DFT results

When iPrOH adsorbed on fluorinated bixbyite In2O3(111), with 3.4 bridging F per nm² (molecular adsorption, coverage 0.56 nm⁻²) is calculated with r²SCAN+rVV10 (remark: not checked against measurements), the E_slab+ads − E_slab − E_ads,free is -1.48 eV.
We ran HSE06 on r²SCAN geometries on an O atom (bonded to 1 In and 3 Zn; 3.03 Å from the defect) at an O vacancy holding two H (charge 0; as two H on metals; the missing O was bonded to 4 Zn; nearest metals Zn at 1.9 Å, Zn at 1.9 Å, Zn at 1.9 Å, Zn at 2.2 Å and Ga at 3.5 Å) in amorphous In-Ga-Zn-O (In:Ga:Zn = 5:1:6) (remark: such values missed their lab check; a learned potential made the glass) and found that its ¹⁷O NMR quadrupolar coupling parameter C_Q is 1.75 MHz.
When the gas-phase ion-pair formation e⁻ + Zr(SiMe3)(OMe)3 → Zr(SiMe3)(OMe)2⁺ (rearranged) + OCH3⁻ + e⁻ is calculated with PBE0-D3(BJ)//ωB97X-D3(BJ) (remark: not checked against measurements), the thermodynamic energy threshold E_thr at 0 K is 8.92 eV.
We ran r²SCAN+rVV10 on Lu-substituted Pbca ZrO2 (antipolar orthorhombic), Lu/(all cations) = 6.25%, compensating O vacancy site fraction = 1.56% (film constrained in plane to the (111) net of the polar phase, biaxially strained by 0%, own lowest-energy orientation, alloy modeled by one Zr30Lu2O63 SQS) (remark: not checked against measurements) and found that its energy difference from the polar Pca2_1 film, E − E_film(Pca2_1) is -9.7 meV per formula unit.
When Hf(NMe2)4 adsorbed on fluorinated monoclinic ZrO2(001), with 7.5 bridging F per nm² (molecular adsorption, coverage 0.93 nm⁻²) is calculated with r²SCAN+rVV10 (remark: not checked against measurements), the E_slab+ads − E_slab − E_ads,free is -3.32 eV.
We ran HSE06 ΔSCF on r²SCAN+rVV10 geometries on a C atom (in C5H2F6O2; bonded to H and 2 C) of reacted hexafluoroacetylacetone (enol) (turned into C5H3F6O3 (with OH from the slab, on Ge)) on Ge(100)-(2×1) with every dimer capped by one OH and one H, the OH groups aligned on one side of the row (adsorbate coverage of 0.78 per nm²) (remark: not checked against measurements; other products may be lower) and found that its shift in carbon 1s binding energy from that of carbon bonded to hydrogen and 2 carbon atoms in hexafluoroacetylacetone vapour is -2.25 eV.
We ran rev-vdW-DF2//r²SCAN+rVV10 on the etch step I2(g) → I (on a further Si) + I (on a further Si), with the surface's Si-Si parted, and Si-H formed (the first reaction of I2 near the Si-Si back bond of (*Si)3SiI) on H/Si(111) at a coverage of one H on every top-layer Si atom (cell area 1.15 nm²) (remark: not checked against measurements) and found that its E_ads of the reactant (negative if bound) is -0.42 eV and its product energy relative to the separated reactants is 0.25 eV.
We ran PW6B95-D3(BJ)//ωB97X-D3(BJ) on an intermediate of the gas-phase ligand exchange Pt(acac)2 + SiH(CH3)3 → PtH(acac) + Si(CH3)3(OC(CH3)(CHC(CH3)(O))) (singlet, whose only reacting bonds are the old Pt-O and the new Pt-H; acac: acetylacetonate) (remark: not checked against measurements) and found that its relative enthalpy at 298 K (vs. separated reactants) is -37.1 kJ mol⁻¹.
We ran rev-vdW-DF2 on r²SCAN+rVV10 geometries on one Ar atom in SnO2 (amorphous) (remark: not checked against measurements; a learned potential made the glass; in some cells a lower path may be missing, or what the saddle joins is unconfirmed, or the top is approximate, as no saddle converged) and found that its energy barrier for permeation from the gas phase to the highest saddle point on the most favourable path through the glass, median across 5 simulation cells is 4.70 eV and its median diffusion activation energy E_D (5 cells, maximum along the most favourable pathway through the glass, measured from the most stable site) is 2.92 eV.
We ran PW6B95-D3(BJ)//ωB97X-D3(BJ) on the entrance-channel complex of the gas-phase Ta(OH)3I2 + H2O → Ta(OH)4I + HI protolysis (spin singlet) (remark: not checked against measurements) and found that its relative enthalpy at 298 K (vs. separated reactants) is -59.5 kJ mol⁻¹.
We ran r²SCAN on a Ga atom (bonded to 4 O; 3.37 Å from the defect) at an O vacancy holding one H (charge +1; as H on metal; the missing O was bonded to 2 In and 1 Ga; nearest metals Ga at 1.8 Å, In at 2.1 Å, In at 2.6 Å, In at 3.2 Å and In at 3.7 Å) in amorphous In-Ga-Zn oxide (In:Ga:Zn = 3:1:1) (remark: not checked against measurements; a learned potential made the glass; without the cell's charged background, about 0.2 eV higher per unit of positive charge; with the core hole its sign may differ) and found that its initial-state chemical shift of the Ga 1s binding energy from its mean in the defect-free film is 0.03 eV and its change in the atom's initial-state Ga 1s binding energy on introducing the defect is 0.06 eV.
We ran ωB97M-V//ωB97X-D3(BJ) on the gas-phase dissociation Ga(NH2)(NHtBu)2⁻ → Ga(NHtBu)2⁻ + NH2 (remark: not checked against measurements; the ion is at best metastable) and found that its dissociation energy at 0 K is 2.05 eV.
When the reaction RhCl(CO)2* + B* → Rh(CO)2* + BCl* on Rh(211) precovered with 10.3 B per nm² (1.07 nm² cell) is calculated with rev-vdW-DF2 (remark: the surface itself rearranges), the Rh-Cl bond length in the transition state (breaking bond) is 2.67 Å, the forming Cl-B bond distance at the TS is 2.43 Å, the magnitude of the TS imaginary frequency with the slab atoms held fixed is 120 cm^-1, the q_Bader(ads) at the TS is -0.33 e and the change in forward activation energy on including zero-point energy is -0.04 eV.
When parallel-stacked bilayer PbCl2 of CdI2 type with AbC–BcA layer sequence (anion positions in capital letters, lowest atomic plane first) is calculated with optB86b-vdW (remark: not checked against measurements), the VBM energy with the top-side vacuum level set to zero is -7.442 eV and the conduction band edge E_c relative to the vacuum level on the upper side is -4.382 eV.
When the gas-phase protolysis RuCp2 + PH3 → Ru(PH2)Cp + CpH is calculated with ωB97M-V//ωB97X-D3(BJ) (remark: this method missed its lab check on transition metals' reaction enthalpies), the reaction enthalpy ΔH_r (298 K) is 254.1 kJ mol⁻¹, the reaction free energy ΔG at 100 °C and 1 bar is 232.0 kJ mol⁻¹, the reaction free energy ΔG at 200 °C and 1 bar is 226.2 kJ mol⁻¹, the reaction free energy ΔG at 300 °C and 1 bar is 220.3 kJ mol⁻¹ and the reaction free energy ΔG at 400 °C and 1 bar is 214.4 kJ mol⁻¹.
When the reaction Si-C + CH3OH → Si-OCH3 + H-C of one molecule with one Si-C bond in hydrogenated amorphous silicon carbide (a-SiC:H, 42 at.% H, Si40C44H60 cell) (one representative site: d(Si–C) = 1.89 Å, attacked Si neighbors 4 C, leaving C neighbors 2 H + 2 Si, ∠Si–C–X = 105°, 107°, 115° from this bond) is calculated with r²SCAN+rVV10 (remark: the glass is a bond-switching model), the zero-point correction ΔE_ZPE for the intact molecule adjacent to the bond before reaction (vs. isolated molecule and pristine glass) is 0.08 eV.
When diffusion of the pair of substitutional Ru and a vacancy on Al sites along the Σ5 (310)[001] symmetric tilt grain boundary in L12 Al3Sc is calculated with PBEsol (remark: not checked against measurements), the [001] migration barrier is 2.45 eV, the [1-30] migration barrier is 3.61 eV, the migration barrier along the easiest direction, referenced to bulk is 0.45 eV and the migration barrier in the easiest direction minus the bulk's, plus the segregation energy is -2.11 eV.
When the reaction 1/2 F2(g) → F(surface) on F-covered HfN(100) at a coverage of 7.4 F atoms/nm², starting from the clean surface (0.81 nm² supercell) is calculated with rev-vdW-DF2//r²SCAN+rVV10 (remark: not checked against measurements; r2SCAN+rVV10's magnetism here may be an artefact), the avg. reaction energy, zero to current coverage is -4.95 eV and the mean energy of reaction for raising the coverage from 4.9 per nm² to this value is -4.65 eV.
We ran r²SCAN + harmonic transition-state theory on diffusion of interstitial boron in Co1 Si2 (Fm-3m) (lowest-energy state has B occupying a Co site with that Co displaced, partial pressures of B2H6 and H2 both 1 bar, assuming dilute solution and no compound) (remark: not checked against measurements; the lowest interstitial has a host atom off its site, which may take a high barrier to reach; in the undisturbed crystal it would dissolve less, bind to vacancies much more strongly and perhaps move faster; reaching this path from the most stable site may cost more; beyond the dilute limit, so only a formal value) and found that its common logarithm of the permeability coefficient in atoms per metre per second at 400 °C is 4.9 and its common logarithm of the permeability coefficient in atoms per metre per second at 800 °C is 13.8.
When the second transition state in the aqueous cleavage of the Si-Si bond of SiF-Si at a corner of a ten-atom cage cut from silicon and capped with H, as on a (111) face (a cluster model of silicon) by water (helped by H3PO4) (3 further explicit waters, etchant at 1 mol/L, associative path; at this point: Si-Si breaks and 2 H transfers) is calculated with B3LYP-D4/C-PCM, the Si–Si_LG distance (LG: leaving group) is 3.561 Å and the magnitude of the imaginary vibrational frequency is 70 cm^-1.
When the transformation of NH2OH plus GeH(GeH3)3 into Ge(GeH3)3(ONH2) plus H2 under aqueous conditions (un-ionized molecules at 1 M in pure water, without explicit solvation) is calculated with r²SCAN-D4/SMD//B3LYP-D4 (remark: checked against only a few measurements), the ΔG_rxn at 25 °C is 7.3 kJ mol⁻¹.
When cyclo[C(CH3)(SiI2)CHCHCHCH]* → cyclo[C(CH3)(SiI)CHCHCHCH]* + I* on the Sc/Si-terminated ScSi(010) surface (axes c < a < b) is calculated with harmonic transition-state theory on RPBE//rev-vdW-DF2 (remark: a pose with a barely broken bond is lower; further bonds break past the saddle), the 200 °C forward rate constant, log10(k/s⁻¹) is 9.9, the 300 °C forward rate constant, log10(k/s⁻¹) is 10.3 and the 400 °C forward rate constant, log10(k/s⁻¹) is 10.6.
When the sodium-titanium pair (Na_{Mg}–Ti_{Mg}) in Mg1 O1 (Fm-3m) (charge -1, spin 1, about C2v symmetry, nucleus: Ti with 6 O at 2.13 to 2.20 Å, part of the defect and with the most spin) is calculated with r²SCAN on HSE06 geometries (remark: transition-metal guests' couplings missed their lab check; much of the isotropic part may be the PAW potential's error; the orbital term is left out, and may be large; in a test radical the isotropic part was over 25% off the all-electron value), the isotropic hyperfine parameter a for ⁴⁷Ti is 23.4 MHz.
We ran r²SCAN+rVV10 on an isolated slab with 8 metal-atom layers built from bulk ferroelectric Pca21 Hf0.5Zr0.5O2 in the (101) orientation (polar c axis, alternating Hf and Zr planes, 3 O adsorbed as peroxide on each surface per 37 Å² cell) (remark: not checked against measurements) and found that its bulk energy difference ΔE, parent phase minus monoclinic (P21/c) phase is 38.7 meV per cation and its difference in vacuum energy level, positively poled face minus negatively poled face is -1.91 eV.
We ran ωB97X-D3(BJ) on the gas-phase ligand exchange Ir(acac)3 + AlH3 → IrH(acac)2 + AlH2(acac) (acac: acetylacetonate) and found that its length of the reacting Ir–O bond in the first reactant is 2.01 Å, its Mayer's bond order for the reacting iridium-oxygen bond in the first-listed reactant is 1.12, its atomic charge of Ir in the first reactant from Hirshfeld population analysis is 0.36 e, its reacting Al-H bond distance in reactant 2 is 1.59 Å, its Mayer bond order of the second reactant's reacting aluminum–hydrogen bond is 0.95 and its charge on the aluminum centre in the second reactant by Hirshfeld partitioning is 0.49 e.
We ran LAK with a full core hole on r²SCAN geometries on an O atom (of a hydroxyl; neighbours Ga at 1.89 Å (which has 4 O), Ga at 1.92 Å (4 O); H at 0.972 Å; 0.97 Å from the defect) at interstitial H (charge +1; as a hydroxyl; nearest metals Ga at 2.4 Å, Ga at 2.5 Å, Ga at 2.9 Å, Ga at 3.1 Å and Zn at 3.3 Å) in amorphous Ga-Zn oxide (Ga:Zn = 5:1) (1 eV broadening, energy scale calibrated to ZnO's measured peak) (remark: not checked against measurements; a learned potential made the glass) and found that its O K-edge XANES peak height (absolute cross section, peak 1 of 3) is 1.39 Mb, its oxygen K-edge photoabsorption cross section at peak 2 of 3 is 1.64 Mb and its peak absorption cross section σ_peak at the oxygen K edge (3rd peak out of 3) is 0.51 Mb.
When the reactant complex of the gas-phase ligand exchange W((CH3)3CN)2(N(CH3)2)2 + AlH3 → WH((CH3)3CN)2(N(CH3)2) + AlH2(N(CH3)2) (spin singlet) is calculated with ωB97X-D3(BJ), the S − ΣS(free reactants) at 298 K, 1 bar is -188.6 J/(mol K), the d(W–Al) of the additional bond between the reactants is 2.86 Å, the W–Al Mayer BO (additional inter-reactant bond) is 0.22, the d(N–Al) of the additional bond between the reactants is 1.89 Å, the N–Al Mayer BO (additional inter-reactant bond) is 0.76 and the Hirshfeld charge of the first reactant fragment is 0.21 e.
When O on F's site next to O on F's site in CaF2 (Fm-3m) (in its lowest form at each charge) is calculated with HSE06 (remark: the supercell may bias an open shell's anisotropy; not checked against measurements), the algebraically smallest eigenvalue of P_ij, the elastic dipole tensor, in the +2 charge state with E_F at the valence-band edge (positive if the crystal expands) is 5.4 eV, the median eigenvalue of P_ij for q = +2 and E_F = E_v (positive = lattice expansion) is 8.1 eV and the most positive principal value of the elastic dipole tensor for charge state +2, Fermi level pinned at the VBM (positive for an expansive defect) is 11.5 eV.
When V_O + H near the interface of a-HfO2 on a-SiO2 (2.0 Å deep in a-HfO2, measured from interface 1) is calculated with HISS (remark: one site in one model; the defect moves or rebonds away from this site; a lower structure may be missing; the passivant doesn't stay bonded at the defect; a nearby site is lower; a lower state of another sort isn't counted; includes a wider rearrangement of the stack; not checked against measurements), the detachment energy of hydrogen as a free atom when the Fermi level lies at the valence band edge of amorphous HfO2 is 5.12 eV.
We ran HSE06//r²SCAN+rVV10 on the reaction O(surface) + 2 HCl(g) → 2 Cl(surface) + H2O(g) on Cl-substituted a-InGaZnO4 (initially bare, 7.7 O nm⁻² replaced, 2 Cl for each) (1.16 nm² supercell) (remark: not checked against measurements; a rebuilt layer, which a real surface needn't reach; one patch of a glass that a learned potential made) and found that its mean energy of reaction for raising the coverage from 6.0 per nm² to this value is -0.96 eV.
We ran rev-vdW-DF2 on the band of the bend of NH bonded to two Si (mixed with the antisymmetric Si-N stretch of NH bonded to two Si; the higher in wavenumber of 2 such; 2 modes per cell) at the reacting site after the step Mo(CO)6 → Mo(CO)5* + CO on β-Si3N4(0001) with 6.0 NH2/nm² and 6.0 NH/nm² (1.5 nm² surface cell) (remark: such values missed their lab check in r2SCAN+rVV10; the product may have lower forms) and found that its harmonic freq. (intensity-weighted avg.) is 1149 cm^-1.
We ran r²SCAN on interstitial Si in BN (F-43m) (remark: the guest may have taken a host atom's site; may be far off, from a poor partition) and found that its Bader charge of the Si atom in charge state +1 is 3.15 e and its Bader charge of the Si atom in charge state -1 is 3.15 e.